DFT results

Ta(NH3)Cp adsorbed on N-terminated ε-TaN(10-11) by rev-vdW-DF2 → shortest Ta–N bond length between adsorbate and surface 1.98 Å, minimum Ta(ads)-Ta(surf) bond distance 2.85 Å, shortest C–Ta bond length between adsorbate and surface 2.32 Å, longest intra-adsorbate C-C bond length 1.54 Å, r_max(Ta–C), adsorbate-internal bonds 2.40 Å, intra-adsorbate Ta–N bond length 2.35 Å